Calculated properties

According to transition-state theory on r2SCAN+rVV10, the reaction BuSH → SBu* + H* (by S-H scission; BuSH = butanethiol) on clean Ru(10-10) surface (0.92 nm² surface unit cell, gas-phase pressure of 10 Pa) (remark: this method missed its lab check on sticking probabilities; an upper limit; no saddle was found; r2SCAN+rVV10's magnetism here may be an artefact) has a log10 of the reaction probability per collision (250 °C) of 0.0. At the DLPNO-CCSD(T)/CBS//B3LYP-D4 plus ωB97M-V/SMD solvation level, the wet-etch reaction in which liquid water breaks the Si-Si bond of silicon modeled as a Si(SiH3)2(OH)-SiH3 cluster (2 additional explicit water molecules, pure water, direct pathway without an adduct) (remark: this method missed its lab check) shows a Gibbs energy of the reactant complex relative to the separated reactants (25 °C) of 18.6 kJ/mol, a Gibbs energy of the transition state relative to the separated reactants (Si-O forms, Si-Si breaks and 4 H transfers, 25 °C) of 136.9 kJ/mol and a Gibbs energy of the product complex relative to the separated reactants (25 °C) of -65.0 kJ/mol. At the LAK on r2SCAN geometries level, an H atom (of a hydroxyl; nearest O at 0.993 and 1.77 Å; its O has Ga at 2.00 Å (which has 6 O), In at 2.18 Å (6 O), In at 2.51 Å (6 O)) at interstitial H (charge +1; as a hydroxyl; nearest metals Ga at 2.4 Å, In at 2.6 Å, In at 2.6 Å, In at 2.9 Å and Ga at 3.2 Å) in amorphous mixed oxide of indium, gallium and zinc in the atomic proportions 4:1:1 (remark: such values missed their lab check, which had only other elements; a learned potential made the glass) shows a quadrupole coupling C_Q of ²H of 0.208 MHz and a field-gradient asymmetry η of 0.04. At the RPBE ΔSCF on r2SCAN+rVV10 geometries level, a C atom (bonded to 2 H, C and Ru; one of 2 alike) of intact adsorbed tricarbonyl(2,3-dimethylbutadiene)ruthenium on clean Mo(110) surface (surface coverage 0.89 nm⁻²) (remark: not checked against measurements; at best metastable, as a reacted form is lower) shows a core-level C 1s binding-energy shift (relative to C bonded to 2 H, C and Ru in gaseous Ru(dmbd)(CO)3, after adding the adsorbate-free surface's work function) of -1.57 eV. At the r2SCAN level, a vacancy of O next to a vacancy of O in InGaZnO4 [P2/m] (Ga and Zn ordered in rows, charge 0, on the O site with 2 Ga at 1.88 to 2.15 Å and 2 Zn at 1.97 Å) (remark: such values missed their lab check, which had only other elements) shows an initial-state Ga 2p binding-energy shift from the perfect crystal (mean over 2 atoms 1.6 Å from the defect's centre) of 0.26 eV and an initial-state Zn 2p binding-energy shift from the perfect crystal (mean over 4 atoms 2.6 Å from the defect's centre) of 0.81 eV. According to ωB97M-V/SMD//B3LYP-D4, H3PO4-assisted hydrolysis of the Si–O bond in the silicon oxynitride cluster model Si(NHSiH3)2(OH)-OSiH3 in aqueous solution (3 additional explicit water molecules, 1 M etchant, associative mechanism) (remark: this method missed its lab check) has a Gibbs energy of the product complex relative to the separated reactants (25 °C) of 38.3 kJ/mol. At the RPBE level, the fcc Ir(111) / 1 atomic plane of bcc W(110) / fcc Ir(111) junction (stack listed bottom to top, 15:14:15 surface unit cells, maximum strain 1.8%, twist between close-packed rows of successive crystals 11° then 11°, leads twinned) (remark: the same calculation in r2SCAN missed its lab check; an idealized interface; a layer is distorted or partly rebuilt) shows a work of adhesion (between the W and the upper Ir) of 5.93 J/m². At the r2SCAN+rVV10 level, bis(ethylbenzene)molybdenum adsorbed on a full inhibitor layer of butanethiol (bound by BuSH → C4H9* + S* + ½ H2; 2.7 per nm²) on clean W(110) surface (A = 1.48 nm² per cell) (remark: not checked against measurements; a structure isn't fully relaxed) shows a molecular adsorption energy (negative if bound) of -0.96 eV. At the HSE06 on r2SCAN+rVV10 geometries level, a 180° domain wall of (010) orientation in HfO2 in its polar orthorhombic Pca2_1 structure (tetragonal pattern retained, half-cell shift of the polar layers, ε_a = -1.5% and ε_b = 0% normal to the polar axis) (remark: not checked against measurements) shows a calculated band gap (of a single domain, on the supercell's k-mesh) of 6.1 eV, a calculated band gap (with the walls, on the supercell's k-mesh) of 6.1 eV, a valence band edge relative to a single domain's of 0.07 eV and a conduction band edge relative to a single domain's of 0.01 eV. At the transition-state theory on HSE06-D3(BJ)//r2SCAN+rVV10 level, the reaction O-H* + SiMe3(NMe2) → O-SiMe3* + HNMe2 (SiMe3(NMe2) = (dimethylamino)trimethylsilane) on w-CoO(0001) with a bridging OH density of 5.7 × 10¹⁴ cm⁻² (Co native oxide model) (1.40 nm² surface unit cell, gas-phase pressure of 10 Pa) (remark: r2SCAN+rVV10 missed its lab check on sticking probabilities; a lower path may exist; the saddle may be that of another motion; with estimated vibrations) shows a Arrhenius activation energy of the reaction from the adsorbed state (250 °C) of 1.18 eV, a log10 of the rate constant of the reaction from the adsorbed state in s⁻¹ (250 °C) of -0.2, a log10 of the reverse rate constant in s⁻¹ (250 °C) of -3.2 and a log10 of the reaction probability per collision (250 °C) of -11.2. According to r2SCAN, ZrO2:Sr (3.12 cat%) in the monoclinic P21/c phase with compensating V_O on 1.56% of sites (epitaxial constraint: polar phase (111), biaxial strain +3%, orientation of lowest energy for this phase, 1 SQS, Zr31SrO63) (remark: not checked against measurements) has an energy relative to the polar Pca21 film of -40.1 meV per formula unit. According to transition-state theory on r2SCAN-D4//PBE0-D3(BJ), the gas-phase reaction Nb(NMe2)5 → NbH(NMe2)4 + MeN=CH2 (remark: not checked against measurements; the saddle lies below the separated products) has a log10 of the high-pressure rate constant in s⁻¹ (200 °C) of -3.8, a log10 of the high-pressure rate constant in s⁻¹ (300 °C) of -0.8 and a log10 of the high-pressure rate constant in s⁻¹ (400 °C) of 1.3.